magnesium orthotellurate (Mg3TeO6) in R-3 by derived from HSE06, and from the study of self-trapping (r2SCAN+rVV10, with the carrier's self-interaction removed), with any spin-orbit correction => theoretical band gap, with any spin-orbit shift, less the depth of the self-trapped electron's level 3.16 eV
zirconium tin oxide (Zr3SnO8) in P1 by derived from HSE06, and from the study of self-trapping (r2SCAN, with the carrier's self-interaction removed), with any spin-orbit correction => theoretical band gap, with any spin-orbit shift, less the depth of the self-trapped electron's level 3.61 eV
yttrium molybdenum oxide (Y2MoO6) in C2/c by derived from HSE06, and from the study of self-trapping (r2SCAN, with the carrier's self-interaction removed), with any spin-orbit correction => theoretical band gap, with any spin-orbit shift, less the depth of the self-trapped electron's level 1.97 eV
lithium niobium oxide (Li7NbO6) in R3 by derived from HSE06, and from the study of self-trapping (r2SCAN, with the carrier's self-interaction removed), with any spin-orbit correction => theoretical band gap, with any spin-orbit shift, less the depth of the self-trapped electron's level 3.54 eV
barium titanium oxide (Ba3Ti2O7) in Fmm2 by derived from HSE06, and from the study of self-trapping (r2SCAN, with the carrier's self-interaction removed), with any spin-orbit correction => theoretical band gap, with any spin-orbit shift, less the depth of the self-trapped electron's level 2.88 eV
LiNbO3-type lithium tantalate by derived from HSE06, and from the study of self-trapping (r2SCAN, with the carrier's self-interaction removed), with any spin-orbit correction => theoretical band gap, with any spin-orbit shift, less the depth of the self-trapped electron's level 4.40 eV
calcium bismuth oxide (Ca4Bi2O9) in P-3c1 by derived from HSE06, and from the study of self-trapping (r2SCAN, with the carrier's self-interaction removed), with any spin-orbit correction => theoretical band gap, with any spin-orbit shift, less the depth of the self-trapped electron's level 1.91 eV
Ruddlesden-Popper Ca3Ti2O7 by derived from HSE06, and from the study of self-trapping (r2SCAN, with the carrier's self-interaction removed), with any spin-orbit correction => theoretical band gap, with any spin-orbit shift, less the depth of the self-trapped electron's level 3.33 eV
foordite tin niobate by derived from HSE06, and from the study of self-trapping (r2SCAN, with the carrier's self-interaction removed), with any spin-orbit correction => theoretical band gap, with any spin-orbit shift, less the depth of the self-trapped electron's level 1.59 eV
Li2Nb4O11 in C2/c by derived from HSE06, and from the study of self-trapping (r2SCAN, with the carrier's self-interaction removed), with any spin-orbit correction => theoretical band gap, with any spin-orbit shift, less the depth of the self-trapped electron's level 3.23 eV
titanium tin oxide (TiSnO4) in Cmmm by derived from HSE06, and from the study of self-trapping (r2SCAN, with the carrier's self-interaction removed), with any spin-orbit correction => theoretical band gap, with any spin-orbit shift, less the depth of the self-trapped electron's level 2.47 eV
titanium tin oxide (Ti2Sn3O10) in Cmm2 by derived from HSE06, and from the study of self-trapping (r2SCAN, with the carrier's self-interaction removed), with any spin-orbit correction => theoretical band gap, with any spin-orbit shift, less the depth of the self-trapped electron's level 2.52 eV
lanthanum bismuth oxide (La3BiO6) in R-3 by derived from HSE06, and from the study of self-trapping (r2SCAN, with the carrier's self-interaction removed), with any spin-orbit correction => theoretical band gap, with any spin-orbit shift, less the depth of the self-trapped electron's level 0.82 eV
wolframite-type magnesium tungstate in P2/c by derived from HSE06, and from the study of self-trapping (r2SCAN, with the carrier's self-interaction removed), with any spin-orbit correction => theoretical band gap, with any spin-orbit shift, less the depth of the self-trapped electron's level 3.70 eV
monoclinic strontium metaniobate by derived from HSE06, and from the study of self-trapping (r2SCAN, with the carrier's self-interaction removed), with any spin-orbit correction => theoretical band gap, with any spin-orbit shift, less the depth of the self-trapped electron's level 3.88 eV
potassium zirconate (K2ZrO3) in Pnma by derived from HSE06, and from the study of self-trapping (r2SCAN, with the carrier's self-interaction removed), with any spin-orbit correction => theoretical band gap, with any spin-orbit shift, less the depth of the self-trapped electron's level 4.28 eV